Ba2AuInO4 in P4/mmm, Cd substituting for In, 1 in 4 by r2SCAN+rVV10 -> substitution energy E_sub 2.79 eV
WZrPdSe6, Cl replacing Se (ClSe) (site 4 of 6) in a sheet, 1/18 substitution by PET-OMat-S (machine-learned potential) -> substitution energy E_sub 0.01 eV
paraelectric SbSI, Hg replacing Sb (HgSb), 1/8 substitution by MACE-MPA-0 (machine-learned potential) (remark: doubtful: it includes the strain energy of another functional's geometry) -> substitution energy E_sub 1.16 eV
In3SbTe2 in P-3m1, P substituting for Te, 1 in 8 by r²SCAN -> substitution energy E_sub 0.87 eV
Ga4Al3N5P2 in Cm, Ge substituting for Ga (site 3 of 4), 1 in 8 by r2SCAN+D3(BJ) -> substitution energy E_sub 2.25 eV
Al4B2As3Sb3 in No. 8, Bi replacing Sb (BiSb) (site 2 of 3), 1/9 substitution by PBEsol+D3(BJ) (remark: doubtful: it includes the strain energy of another functional's geometry) -> substitution energy E_sub 0.73 eV
ZnO in P3m1, Cd substituting for Zn (site 6 of 6), 1 in 18 by r²SCAN -> substitution energy E_sub 1.13 eV
MgZn5S4Se2 in P3m1, Sb substituting for Se (next to 3 Mg and 1 Zn), 1 in 6 by SevenNet-0+D3(BJ) (machine-learned potential) -> substitution energy E_sub 2.64 eV
Cd4Mg4Se5Te3 in No. 6, Na replacing Mg (NaMg) (site 2 of 4), 1/8 substitution by SevenNet-l3i5 (machine-learned potential) -> substitution energy E_sub 0.78 eV
Zn2CdMgTe4 in No. 38, Cu replacing Zn (CuZn), 1/8 substitution by GGA-PBEsol -> substitution energy E_sub 1.25 eV
MoWS3Se in No. 26, Cl replacing S (ClS) (site 3 of 3), 1/12 substitution by r2SCAN+D3(BJ) -> substitution energy E_sub 1.24 eV
Ti3GeN2 in P63/mmc, S substituting for N, 1 in 16 by GGA-PBEsol -> substitution energy E_sub 2.58 eV
Ga3P2As in No. 156, Al replacing Ga (AlGa) (site 2 of 6), 1/24 substitution by r2SCAN+D3(BJ) (remark: doubtful: it includes the strain energy of another functional's geometry) -> substitution energy E_sub -0.39 eV
TaZrSe4 in No. 164, S replacing Se (SSe) (next to 3 Ta), 1/16 substitution by rVV10 -> substitution energy E_sub -0.53 eV
Ge8SSe7 in No. 8, Bi replacing Se (BiSe) (site 1 of 5), 1/14 substitution by SCAN+rVV10 (remark: doubtful: it includes the strain energy of another functional's geometry) -> substitution energy E_sub 1.91 eV
YGe in No. 62, Sb replacing Ge (SbGe), 1/16 substitution by HSE (remark: doubtful: it includes the strain energy of another functional's geometry) -> substitution energy E_sub 0.11 eV